compound, space group, system, method, remark, result
hafnium silicate (HfSiO4), No. 141, "defect pair of interstitial hydrogen and yttrium substituting for hafnium, charge 0, C1 symmetry, local vibrational mode: the 3rd highest of 4, in a phonon gap", HSE06 at r2SCAN's lattice, "its lab check passed, but had no case like this", vibrational frequency in the harmonic approximation 830 cm^-1
4H-SiC, P63mc, "F on C's site next to interstitial O, 4H polytype, charge +1, Cs symmetry, local vibrational mode: the only one, an asymmetric Si-O-Si stretch", PBEsol at r2SCAN's lattice, -, vibrational frequency in the harmonic approximation 1015 cm^-1
hydroxyl-terminated monoclinic HfO2(-111) with 2.3 terminal and 2.3 bridged OH per nm², -, "band of the bend of OH bonded to two Hf (the 3rd highest in wavenumber of 4 such; one mode per cell) at the reacting site after the step O-H* + SiMe3(NMe2) → O-SiMe3* + HNMe2, cell area 1.3 nm²", PBEsol, such values missed their lab check in r2SCAN+rVV10; the product may have lower forms, vibrational frequency in the harmonic approximation 790 cm^-1
"β-Si3N4(0001) (NH2: 6.0 nm⁻², NH: 6.0 nm⁻²)", -, "band of the rock of NH2 bonded to Si (one mode per cell) at the reacting site after the step N-HfCl3* + NH3 → N-HfCl2(NH2)* + HCl (earlier: HfCl4 binds at N-H and loses Cl as HCl), cell area 1.5 nm²", PBEsol, "such values missed their lab check in r2SCAN+rVV10; the product may have lower forms; less sure, as it couples to atoms that were held", vibrational frequency in the harmonic approximation 936 cm^-1
ordered Hf0.5Zr0.5O2, No. 7, "defect pair of interstitial hydrogen and aluminum substituting for zirconium, polar orthorhombic phase, Hf and Zr in alternate (001) planes, charge 0, C1 symmetry, local vibrational mode: the 2nd highest of 2 found about its light atoms, a bend or wag of H across its bond to O", r²SCAN, further local modes may be missing, vibrational frequency in the harmonic approximation 1105 cm^-1; harmonic frequency with the defect's H replaced by D 814 cm^-1; ¹⁸O-labelled mode wavenumber in the harmonic approximation (label replacing one ¹⁶O at 0.98 Å from the H of the defect) 1103 cm^-1
a-SiO2 surface at a coverage of 4.1 OH/nm², -, "band of the antisymmetric C-H stretch of CH2 bonded to C and N (2 modes per cell) at the reacting site before the step O-H* + O-Hf(NEtMe)3* → (O)2Hf(NEtMe)2* + HNEtMe (earlier: Hf(NEtMe)4 binds at O-H and loses NEtMe as HNEtMe), cell area 1.5 nm²", r2SCAN+rVV10, "such values missed their lab check in r2SCAN+rVV10; one small patch, and a learned potential made the glass", ω_harm (intensity-weighted mean) 2965 cm^-1; Morse-estimated fundamental ν01 2828 cm^-1; ν̃_harm with H replaced by ²H 2199 cm^-1
disilicon dinitride oxide (Si2N2O), No. 36, "defect pair of interstitial hydrogen and antisite nitrogen on the oxygen sublattice, charge 0, Cs symmetry, local vibrational mode: the highest of 2, mainly a stretch of N-H", RPBE at r2SCAN's lattice, -, vibrational frequency in the harmonic approximation 3485 cm^-1
Si(111) with adsorbed H covering the rest of the surface, -, "gain peak (mostly the scissor of PH2 bonded to Si) in the infrared difference spectrum (after less before, reacting groups only, field normal to the surface, 20 cm-1 line width) of the step PH3(g) → PH2* + H* (at two neighbouring top atoms (bare Si and bare Si)), cell area 1.2 nm²", r2SCAN+rVV10, the product may have lower forms, vibrational frequency in the harmonic approximation 1075 cm^-1